DFT results

| Crystal | Space group | System | Theory | Result | lab value |
|---|---|---|---|---|---|
| Na2BaNBr | P4/mmm, No. 123 | - | PET-OMat-S (machine-learned potential) | wavenumber of the lowest-lying optical phonon at the Brillouin zone centre (negative if imaginary) 33.47 cm⁻¹ | - |
| AsSbI6 | R3, No. 146 | - | PET-MAD-S 1.6+D3(BJ) (machine-learned potential) | wavenumber of the lowest-lying optical phonon at the Brillouin zone centre (negative if imaginary) 43.26 cm⁻¹ | - |
| H2CdO2 | - | 2D sheet, ε_biax = -1% in plane | DFT-r2SCAN | wavenumber of the lowest-lying optical phonon at the Brillouin zone centre (negative if imaginary) 229.9 cm⁻¹ | - |
| K5AgTe3 | P-62m | - | PET-OMat-S (machine-learned potential) | wavenumber of the lowest-lying optical phonon at the Brillouin zone centre (negative if imaginary) 23.78 cm⁻¹ | - |
| hcp Cs | - | - | DFT-PBE | wavenumber of the lowest-lying optical phonon at the Brillouin zone centre (negative if imaginary) 14.00 cm⁻¹ | - |
| Ti2CrN3 | P-3m1, No. 164 | - | PET-OMat-S (machine-learned potential) | wavenumber of the lowest-lying optical phonon at the Brillouin zone centre (negative if imaginary) 133.0 cm⁻¹ | - |
| ZrSiC2 | P3m1, No. 156 | biaxial ε∥ = +2%, (0001) plane | DFT-r2SCAN | wavenumber of the lowest-lying optical phonon at the Brillouin zone centre (negative if imaginary) 56.87 cm⁻¹ | - |
| YSc2GaN4 | R3m, No. 160 | - | PET-OMAD-S (machine-learned potential) | wavenumber of the lowest-lying optical phonon at the Brillouin zone centre (negative if imaginary) 90.19 cm⁻¹ | - |
| VNCl | Cmmm | - | PET-OMat-S (machine-learned potential) | wavenumber of the lowest-lying optical phonon at the Brillouin zone centre (negative if imaginary) -427.3 cm⁻¹ | - |
| Ta2O5 | Cmmm, No. 65 | biaxial ε∥ = +1.5%, (001) plane | revPBE | wavenumber of the lowest-lying optical phonon at the Brillouin zone centre (negative if imaginary) -75.56 cm⁻¹; average high-frequency dielectric constant 5.370; isotropically averaged refractive index n(λ → ∞) 2.317 | unstrained Ta2O5 (phase not stated): electronic permittivity = 4.84 (refractive index squared), refractive index = 2.24 (single crystal, at 514.5 nm) |
| Al2Rh | P4/mmm, No. 123 | strained +4.5% in shear between [100] and [001] | PET-OMat-S (machine-learned potential) | wavenumber of the lowest-lying optical phonon at the Brillouin zone centre (negative if imaginary) 170.0 cm⁻¹ | - |
| Ga2TeSe | R3m | -3.6% biaxial strain in the (0001) plane, other dimensions held | rev-vdW-DF2 | wavenumber of the lowest-lying optical phonon at the Brillouin zone centre (negative if imaginary) 50.03 cm⁻¹ | - |